First-principles data

t-ZrO2 (001) slab in vacuum (P42/nmc, 4 cation layers), Miller indices referred to a 3.6 × 3.6 × 5.2 Å cell, 2 H2O adsorbed per 26 Å² surface cell on each side; HSE06 on r2SCAN+rVV10 geometries (remark: not checked against measurements; the film left that phase as it relaxed, and what it became depends on the search; sensitive to the arrangement of H; the k-mesh can miss a band edge); ionisation energy (mean of both faces) 6.65 eV; electron affinity (mean of both faces) 0.93 eV; calculated band gap (counting any surface states) 5.72 eV
free-standing α-Ga2O3 in the corundum structure (R-3c, (11-20) slab, thickness = 6 cation layers), Miller indices referred to a 5.0 × 5.0 × 13.4 Å cell, 2 H2O adsorbed per 39 Å² surface cell on each side; one-shot HSE06 on r2SCAN+rVV10 orbitals and geometries (remark: not checked against measurements; sensitive to the arrangement of H; the k-mesh can miss a band edge); ionisation energy (mean of both faces) 7.36 eV; electron affinity (mean of both faces) 2.69 eV; calculated band gap (counting any surface states) 4.67 eV
unsupported (100) nanosheet comprising 6 cationic layers of orthorhombic Pca21-HfO2, polar c axis, 1×2 supercell, clean surfaces; r2SCAN+rVV10 (remark: the same calculation in HSE06 missed its lab check; the k-mesh can miss a band edge); ionisation energy (from the bulk band edge, mean of both faces) 8.03 eV
8-cation-layer free-standing (100) slab of NaCl-type MgO (Fm-3m), (2×2) surface cell of 35 Å², 2 H2O adsorbed per side; one-shot HSE06 on r2SCAN+rVV10 orbitals and geometries (remark: this method missed its lab check; sensitive to the arrangement of H; the k-mesh can miss a band edge); ionisation energy (from the bulk band edge, mean of both faces) 6.42 eV
a free-standing (111) film of 5 cation layers cut from monoclinic (P21/c) Hf0.5Zr0.5O2, Hf and Zr in alternate planes, with 4 × (O replaced by 2 F) on each face per 49 Å² cell; one-shot HSE06 on r2SCAN+rVV10 orbitals and geometries (remark: not checked against measurements; the k-mesh can miss a band edge); ionisation energy (face with the higher vacuum level) 10.65 eV; ionisation energy (face with the lower vacuum level) 10.45 eV; electron affinity (face with the higher vacuum level) 5.05 eV; electron affinity (face with the lower vacuum level) 4.85 eV; calculated band gap (counting any surface states) 5.60 eV
free-standing (0001) film of 8 cation layers cut from layered hexagonal (P63/mmc) AlN, indices defined for lattice constants 3.3, 3.3, 4.1 Å, nothing adsorbed; r2SCAN+rVV10 (remark: the same calculation in HSE06 missed its lab check; the k-mesh can miss a band edge); ionisation energy (from the bulk band edge, mean of both faces) 5.03 eV
free-standing α-Al2O3 in the corundum structure (R-3c, (01-12) slab, thickness = 8 cation layers), Miller indices referred to a 4.8 × 4.8 × 13.0 Å cell, 2 HF adsorbed per 24 Å² surface cell on each side; one-shot HSE06 on r2SCAN+rVV10 orbitals and geometries (remark: this method missed its lab check; sensitive to the arrangement of H; the k-mesh can miss a band edge); ionisation energy (from the bulk band edge, mean of both faces) 10.66 eV
freestanding rutile-type TiO2 (P42/mnm) nanosheet with (110) faces and a thickness of 6 cation layers, clean surface, 2×1 supercell; one-shot HSE06 on r2SCAN+rVV10 orbitals and geometries (remark: not checked against measurements; the k-mesh can miss a band edge); ionisation energy (mean of both faces) 8.31 eV
t-HfO2 (101) slab in vacuum (P42/nmc, 6 cation layers), indexed on a 3.6 × 3.6 × 5.2 Å cell, bare, doped with 1 Ti for Hf per 45 Å² cell, dopants in the middle layers; one-shot HSE06 on r2SCAN+rVV10 orbitals and geometries (remark: not checked against measurements; the k-mesh can miss a band edge); ionisation energy (mean of both faces) 7.88 eV; electron affinity (mean of both faces) 2.75 eV; calculated band gap (counting any surface states) 5.12 eV
freestanding rutile-type GeO2 (P42/mnm) nanosheet with (110) faces and a thickness of 4 cation layers, bare slab, in-plane cell relaxed, areas from the unrelaxed cell; r2SCAN+rVV10 (remark: the same calculation in HSE06 missed its lab check; the k-mesh can miss a band edge); ionisation energy (from the bulk band edge, mean of both faces) 8.59 eV